Simulation summary

BLYP predicts that the (100) surface of HfTi2C (Cmmm) (9.2 Å film) (remark: doubtful: it includes the strain energy of another functional's geometry) has an E$_{surf}$ of 1.58 J m-2.
DFT (r2SCAN) predicts that the (1 0 0) face of CoMnNi$_{2}$ (I4/mmm) (slab thickness = 3.5 Å) (remark: doubtful: it includes the strain energy of another functional's geometry) has an E$_{surf}$ of 2.03 J m-2.
hybrid DFT (HSE06) predicts that the (001) surface of BiGaO3 (P21/c) (7.5 Å film) has an E$_{surf}$ of 0.37 J m-2.
r2SCAN+rVV10 predicts that the (110) surface of Cr5Al (P4/mmm) (8.1 Å film) (remark: doubtful: it includes the strain energy of another functional's geometry) has an E$_{surf}$ of 4.33 J m-2.
hybrid DFT (HSE06) gives the (0 1 0) face of AgScSeSrTe$_{2}$ (Cmcm) (slab thickness = 14.1 Å) an E$_{surf}$ of 0.58 J m-2.
DFT (r2SCAN) gives the (100) surface of Pt4Pd3 (Immm) (5.5 Å film) an E$_{surf}$ of 2.04 J m-2.
PET-OMat-S (machine-learned potential) gives the (0 0 1) face of CrW (Imma) (slab thickness = 4.3 Å) an E$_{surf}$ of 2.95 J m-2.
HISS gives the (001) surface of ScBiO3 (P21/c) (7.5 Å film) (remark: doubtful: it includes the strain energy of another functional's geometry) an E$_{surf}$ of 0.42 J m-2.
r2SCAN+rVV10 predicts that the (110) surface of MgCdS2 (Pmc21) (14.1 Å film) has an E$_{surf}$ of 0.63 J m-2.
DFT (r2SCAN) predicts that the (11-20) surface of Zn2InSb2 (P-3m1) (8.6 Å film) has an E$_{surf}$ of 0.44 J m-2.
BEEF-vdW predicts that the (1 0 0) face of MoW$_{3}$ (P4/nmm) (slab thickness = 9.4 Å) (remark: doubtful: it includes the strain energy of another functional's geometry) has an E$_{surf}$ of 3.97 J m-2.
hybrid DFT (HSE06) predicts that the (11$\bar{2}$0) face of Ag$_{8}$LaTe$_{6}$ (R$\bar{3}$) (slab thickness = 7.6 Å) (remark: doubtful: it includes the strain energy of another functional's geometry) has an E$_{surf}$ of 0.31 J m-2.
DFT (r2SCAN) gives the (1 0 0) face of CdHg$_{2}$S$_{3}$ (Imm2) (slab thickness = 8.3 Å) an E$_{surf}$ of 0.30 J m-2.
DFT (PBEsol) predicts that the (1 1 0) face of Cr$_{5}$V$_{3}$ (P4/mmm) (slab thickness = 8.1 Å) has an E$_{surf}$ of 3.34 J m-2.
r2SCAN+D3(BJ)-ATM predicts that the (1 1 0) face of half-Heusler RhSbTi (slab thickness = 8.6 Å) has an E$_{surf}$ of 1.89 J m-2.
DFT (PBEsol) predicts that the (1 1 0) face of Fe$_{3}$PdPt$_{2}$ (P4/mmm) (slab thickness = 7.6 Å) has an E$_{surf}$ of 2.45 J m-2.
PET-OMAD-S (machine-learned potential) gives the (11$\bar{2}$0) face of Na$_{2}$Nb$_{2}$SSe$_{3}$ (P3m1) (slab thickness = 8.7 Å) an E$_{surf}$ of 1.13 J m-2.
DFT (r2SCAN) predicts that the (1 1 0) face of MgPdRhZn (F$\bar{4}$3m) (slab thickness = 8.6 Å) has an E$_{surf}$ of 1.57 J m-2.
r2SCAN+SOC predicts that the (001) surface of Hf5C4N (I4/m) (4.6 Å film) (remark: doubtful: it includes the strain energy of another functional's geometry) has an E$_{surf}$ of 1.99 J m-2.
PBEsol+D3 gives the (1 1 0) face of AgCsS$_{3}$ (C2/c) (slab thickness = 10.3 Å) (remark: doubtful: it includes the strain energy of another functional's geometry) an E$_{surf}$ of 0.36 J m-2.
DFT (r2SCAN) predicts that the (10$\bar{1}$0) face of Au$_{3}$Sc$_{4}$Sn (R$\bar{3}$m) (slab thickness = 6.9 Å) has an E$_{surf}$ of 1.23 J m-2.
DFT (PBEsol) predicts that the (1 0 0) face of CoInNiSb (P2$_{1}$) (slab thickness = 14.6 Å) has an E$_{surf}$ of 0.76 J m-2.
DFT (r2SCAN) predicts that the (0 0 1) face of GeIrTi (Pnma) (slab thickness = 3.7 Å) has an E$_{surf}$ of 1.83 J m-2.
MACE-MPA-0 (machine-learned potential) predicts that the (10-10) surface of Ti6Pb2O (P-3m1) (10.3 Å film) has an E$_{surf}$ of 1.16 J m-2.
PET-MAD-S 1.6 (machine-learned potential) gives the (1 0 0) face of MoW$_{6}$ (I4/mmm) (slab thickness = 4.7 Å) an E$_{surf}$ of 4.29 J m-2.
DFT (LDA) predicts that the (11$\bar{2}$0) face of Ba$_{3}$Pt$_{3}$Sr (R$\bar{3}$) (slab thickness = 9.3 Å) (remark: doubtful: it includes the strain energy of another functional's geometry) has an E$_{surf}$ of 0.71 J m-2.
DFT (r2SCAN) gives the (10-10) surface of Cd2ZnSe3 (P31m) (6.3 Å film) an E$_{surf}$ of 0.34 J m-2.
hybrid DFT (HSE06) gives the (10$\bar{1}$0) face of Al$_{3}$Co$_{2}$Hf$_{3}$Rh (P$\bar{6}$2m) (slab thickness = 5.9 Å) (remark: doubtful: it includes the strain energy of another functional's geometry) an E$_{surf}$ of 2.34 J m-2.
DFT (r2SCAN) gives the (1 0 0) face of Mo$_{6}$TaTi$_{2}$ (C2/m) (slab thickness = 7.7 Å) an E$_{surf}$ of 2.98 J m-2.
r2SCAN+SOC gives the (1 0 0) face of CaIrRuSi$_{2}$ (I$\bar{4}$m2) (slab thickness = 8.2 Å) an E$_{surf}$ of 2.07 J m-2.
DFT (r2SCAN) predicts that the (100) surface of Cs3PtO4 (I4/mmm) (16.8 Å film) has an E$_{surf}$ of 0.44 J m-2.
HSEsol gives the (1 0 0) face of Ga$_{3}$PtSr (Cmcm) (slab thickness = 9.4 Å) (remark: doubtful: it includes the strain energy of another functional's geometry) an E$_{surf}$ of 1.28 J m-2.